Computed values

[hybrid DFT (HSE06)] GaN, Be_Ga-In_Ga, charge 0, spin 1/2, about C1 symmetry, nucleus: N with 4 Ga at 1.95 Å, 2.99 Å from the atom with the most spin: isotropic ¹⁴N hyperfine coupling a = 4.29 MHz, axial ¹⁴N hyperfine coupling b (A∥ = a + 2b) = 2.56 MHz, quadrupole coupling eQVzz/h of ¹⁴N = 0.23 MHz, field-gradient asymmetry η = 0.49, net spin on the atom (in its Voronoi cell) = 0.044 electrons, net s spin on the atom (in its PAW sphere) = 0.002 electrons
[PBEsol on HSE06 geometries] β-Si3N4 (space group P63/m), P on Si's site next to Ti on Si's site, charge 0, spin 1/2, about C1 symmetry, nucleus: N with 3 Si at 1.74 to 1.76 Å, 3.16 Å from the atom with the most spin: isotropic ¹⁴N hyperfine coupling a = 9.55 MHz, axial ¹⁴N hyperfine coupling b (A∥ = a + 2b) = 0.69 MHz, quadrupole coupling eQVzz/h of ¹⁴N = -2.17 MHz, net spin on the atom (in its Voronoi cell) = 0.023 electrons